Calculated properties

## Hf2CuZn6 in P-3m1, (10-10) surface, 9.2 Å film
r²SCAN results
work function: 3.94 eV

## Ga₆Pd₄Ca in P6̄m2
OFR2 results
formation energy: -0.59 eV/atom

## Ag₅Zr₃ in P4/mmm, (110) face, film thickness 7.1 Å
HISS results
remark: doubtful: it includes the strain energy of another functional's geometry
surface energy: 1.31 J/m2

## Sn₂AlNb₅ in I4/mcm, (101) face, film thickness 11.6 Å
r²SCAN results
density of states within about 0.2 eV of the Fermi level: 0.669 states/eV per atom